Calculated properties

| Formula | Space group | System | Functional | Result |
|---|---|---|---|---|
| orthorhombic Hf2SnSiO8 | Cmm2 | +1.5% isotropic strain within the (010) plane | GGA-PBE | longest distance from O to its first shell of neighbours 2.119 Å; strain normal to the (010) plane -0.658 % |
| triclinic Al2SnO5 | P-1 | - | GGA-PBE | longest distance from O to its first shell of neighbours 2.009 Å |
| LaPb2TaO6 | C2/m | +1.5% biaxial strain in the (001) plane | GGA-PBEsol | longest distance from O to its first shell of neighbours 2.018 Å; strain normal to the (001) plane -2.288 % |
| SrCaTi2O6 | Cmcm | +1% biaxial strain in the (001) plane | GGA-PBE | longest distance from O to its first shell of neighbours 2.004 Å; strain normal to the (001) plane -0.708 % |
| monoclinic CoMnV2O7 | C2 | uniaxially strained by -1.5% along [010] | GGA-PBEsol | longest distance from O to its first shell of neighbours 2.259 Å; mean transverse strain 0.451 % |
| monoclinic trititanium pentoxide | C2/m | -1% isotropic strain within the (100) plane | r²SCAN | longest distance from O to its first shell of neighbours 2.181 Å; strain normal to the (100) plane 1.225 % |
| monoclinic Si2GeO6 | C2 | +0.8% isotropic strain within the (010) plane | GGA-PBE | longest distance from O to its first shell of neighbours 1.758 Å; strain normal to the (010) plane -0.254 % |
| m-zirconia | - | under an applied pressure of 4 GPa | GGA-PBEsol | longest distance from O to its first shell of neighbours 2.212 Å; change in volume -2.600 % |